Simulation summary

Compound & Space group & Case & Theory & E_form [eV] \\
\hline
monoclinic Ag5Al7 & Pm & neutral V_{Ag} defect (site 3 of 4), 24-atom supercell, Al-rich conditions & MACE-MPA-0 (machine-learned potential) & 0.5 \\